We ran rSCAN on Ba₃Mg₂ZnB₃O₉F₃ (R3, no. 146) (remark: doubtful: it includes the strain energy of another functional's geometry) and found that its enthalpy of mixing ΔH_mix from the P6̄ end members BaZnBO₃F and BaMgBO₃F is -1.570 meV atom⁻¹.